{"compound": "(100) surface of aluminum, initially bare, with 0.8 fluorine atoms added per square nanometer", "system": "recoil ejection of Al from the surface, surface-normal outward recoil, Er = 4.996 eV, Al with 8 Al-Al / 1 Al-F bonds to the surface, 1.16 Å below the topmost atom, lateral cell 1.27 nm², 0 K, one trajectory", "method": "r2SCAN molecular dynamics", "magnetic moment within the Al's atomic spheres (at 9 fs) [μB]": 0.00, "magnetic moment within the Al's atomic spheres (at 19.08 fs) [μB]": 0.00, "magnetic moment within the Al's atomic spheres (at 29.83 fs) [μB]": 0.00, "magnetic moment within the Al's atomic spheres (at 41.45 fs) [μB]": 0.00, "magnetic moment within the Al's atomic spheres (at 51.93 fs) [μB]": 0.00, "magnetic moment within the Al's atomic spheres (at 65.77 fs) [μB]": 0.00}